Computed values

We ran DFT-r2SCAN on hexagonal WC (P-6m2) (at 10 GPa) and found that its computed Eg is 0.0 eV. Experimentally, WC (P-6m2) at ambient pressure has a band gap of 0 eV (a metal, no gap). When Al5Rh2Ru3 (P4/mmm) (biaxial ε∥ = +1%, (100) plane) is calculated with DFT-PBE, the computed Eg is 0.0 eV.